Simulation summary

Task: estimate the r2SCAN+rVV10 result for SnTe [Pnma].
Answer: monolayer electron affinity 3.29 eV, single-layer thickness (outermost atoms, center to center) 3.03 Å, layer-to-layer distance in the crystal 6.13 Å and closest interlayer contact distance 3.72 Å

Task: estimate the r2SCAN+rVV10 result for AuO [C2/m].
Answer: monolayer electron affinity 5.04 eV, single-layer thickness (outermost atoms, center to center) 1.47 Å, layer-to-layer distance in the crystal 3.13 Å and closest interlayer contact distance 3.02 Å

Task: estimate the r2SCAN+rVV10 result for In2HfF6 [C2/m].
Answer: monolayer electron affinity 2.17 eV, single-layer thickness (outermost atoms, center to center) 4.25 Å, layer-to-layer distance in the crystal 6.41 Å and closest interlayer contact distance 3.37 Å

Task: estimate the r2SCAN+rVV10 result for KTl2TaBr8 [P-1].
Answer: monolayer electron affinity 4.92 eV, single-layer thickness (outermost atoms, center to center) 3.26 Å, layer-to-layer distance in the crystal 5.44 Å and closest interlayer contact distance 3.56 Å

Q: What does r2SCAN+rVV10 give for Th2H2SeS2 [R-3m]?
A: The monolayer electron affinity is 4.43 eV, the single-layer thickness (outermost atoms, center to center) is 7.27 Å, the single-layer strain on separation from the parent crystal is 0.0 %, the layer-to-layer distance in the crystal is 10.24 Å and the closest interlayer contact distance is 3.78 Å.

Task: estimate the r2SCAN+rVV10 result for UOI [C2/m].
Answer: monolayer electron affinity 3.43 eV, single-layer thickness (outermost atoms, center to center) 7.31 Å, single-layer strain on separation from the parent crystal 0.0 %, layer-to-layer distance in the crystal 10.21 Å and closest interlayer contact distance 4.11 Å

Task: estimate the r2SCAN+rVV10 result for SnO [P4/nmm].
Answer: monolayer electron affinity 2.44 eV, single-layer thickness (outermost atoms, center to center) 2.35 Å, single-layer strain on separation from the parent crystal -1.1 %, layer-to-layer distance in the crystal 4.77 Å and closest interlayer contact distance 3.65 Å

Task: estimate the r2SCAN+rVV10 result for GdAt2Cl [C2/m].
Answer: monolayer electron affinity 4.02 eV, single-layer thickness (outermost atoms, center to center) 3.77 Å, layer-to-layer distance in the crystal 7.09 Å and closest interlayer contact distance 4.17 Å

Task: estimate the r2SCAN+rVV10 result for CaSb2Te4 [R-3m].
Answer: monolayer electron affinity 4.09 eV, single-layer thickness (outermost atoms, center to center) 11.11 Å, single-layer strain on separation from the parent crystal -0.4 %, layer-to-layer distance in the crystal 14.12 Å and closest interlayer contact distance 3.93 Å

Task: estimate the r2SCAN+rVV10 result for Y2GeAt2 [R-3m].
Answer: monolayer electron affinity 4.11 eV, single-layer thickness (outermost atoms, center to center) 7.30 Å, single-layer strain on separation from the parent crystal 0.0 %, layer-to-layer distance in the crystal 10.80 Å and closest interlayer contact distance 4.28 Å

Task: estimate the r2SCAN+rVV10 result for RbTlPuSe3 [P2_1/m].
Answer: monolayer electron affinity 4.62 eV, single-layer thickness (outermost atoms, center to center) 10.37 Å, layer-to-layer distance in the crystal 10.40 Å and closest interlayer contact distance 3.57 Å

Task: estimate the r2SCAN+rVV10 result for Bi2Se3 [C2/m].
Answer: monolayer electron affinity 4.33 eV, single-layer thickness (outermost atoms, center to center) 6.30 Å, layer-to-layer distance in the crystal 7.28 Å and closest interlayer contact distance 3.59 Å